Within DFT (r2SCAN), the Al_{Ti}–H_{i} center in rutile (titanium dioxide) (charge 0, C1 symmetry, local vibrational mode: the 2nd highest of 2, a bend or wag of H across its bond to O) (remark: the perfect host has unstable modes in r2SCAN) is found to have a share of the mode's kinetic energy (on the defect's H) of 0.93, a share of the mode's kinetic energy (on an O 0.98 Å from the defect's H) of 0.03 and an angle of the motion from the c axis (for the defect's H) of 83 degrees.

Within DFT (r2SCAN), Al on Ga's site next to a vacancy of Ga in InGaZnO4 (P2/m) (Ga and Zn ordered in rows, charge -3, C1 symmetry, local vibrational mode: the 2nd highest of 2 found about its light atoms, mostly of atoms other than the defect's Al) (remark: may lie within the host's longitudinal optical band) is found to have a share of the mode's kinetic energy (on an O 1.83 Å from the defect's Al) of 0.02.

The La_{Hf}–H_{i} center in monoclinic hafnium oxide (charge -2, C1 symmetry, local vibrational mode: the 2nd highest of 3) was studied in DFT (r2SCAN), where its share of the mode's kinetic energy (on the defect's H) equals 0.96.

Within DFT (r2SCAN), the H_{i}–H_{i} center in cubic boron nitride (charge 0, C3v symmetry, local vibrational mode: the 3rd highest of 3, a bend or wag of H across its bond to B, 2-fold degenerate) is found to have a share of the mode's kinetic energy (on the defect's H nearest to B) of 0.94.

The P_{In}–P_{In} center in ZB indium phosphide (charge 0, C1 symmetry, local vibrational mode: the 10th highest of 15 found about its light atoms, mostly of atoms other than the defect's P and P, in a phonon gap) was studied in DFT (r2SCAN) (remark: further local modes may be missing), where its share of the mode's kinetic energy (on a P 2.28 Å from the defect's P) equals 0.42, its share of the mode's kinetic energy (on a P 2.29 Å from the defect's P) equals 0.17, its share of the mode's kinetic energy (on a P 2.27 Å from the defect's P) equals 0.12 and its share of the mode's kinetic energy (on a nearby P) equals 0.10.

Within DFT (r2SCAN), the Mg_{Si}–Si_{N} center in beta-silicon nitride (charge -1, C1 symmetry, local vibrational mode: the 2nd highest of 6, mostly of atoms other than the defect's Mg) (remark: the structure may be metastable in r2SCAN) is found to have a share of the mode's kinetic energy (on an N 1.92 Å from the defect's Mg, the higher in share of 2 such) of 0.62, a share of the mode's kinetic energy (on a nearby Si, the higher in share of 2 such) of 0.09, a share of the mode's kinetic energy (on an N 1.92 Å from the defect's Mg, the lower in share of 2 such) of 0.08, a share of the mode's kinetic energy (on a nearby Si, the lower in share of 2 such) of 0.06 and a share of the mode's kinetic energy (on an N 1.94 Å from the defect's Mg) of 0.04.

Ga on As's site next to interstitial Li in zinc-blende GaAs (F-43m) (charge 0, Cs but nearly C3v symmetry, local vibrational mode: the 3rd highest of 4) was studied in DFT (r2SCAN), where its share of the mode's kinetic energy (on the defect's Li) equals 0.85, its share of the mode's kinetic energy (on an As 2.54 Å from the defect's Li, the higher in share of 2 such) equals 0.06, its share of the mode's kinetic energy (on an As 2.54 Å from the defect's Li, the lower in share of 2 such) equals 0.04 and its angle of the motion from a ⟨110⟩ direction (for the defect's Li) equals 8 degrees.

The C_{As}–O_{As} center in zinc-blende aluminum arsenide (charge 0, Cs symmetry, local vibrational mode: the 12th highest of 12 found about its light atoms, in a phonon gap) was studied in DFT (r2SCAN) (remark: further local modes may be missing), where its share of the mode's kinetic energy (on an Al 1.94 Å from the defect's O, the higher in share of 2 such) equals 0.21, its share of the mode's kinetic energy (on an Al 1.94 Å from the defect's O, the lower in share of 2 such) equals 0.18, its share of the mode's kinetic energy (on the defect's O) equals 0.11, its share of the mode's kinetic energy (on a nearby As, the highest in share of 4 such) equals 0.10, its share of the mode's kinetic energy (on an Al 1.93 Å from the defect's O) equals 0.05 and its share of the mode's kinetic energy (on a nearby As, the 2nd highest in share of 4 such) equals 0.03.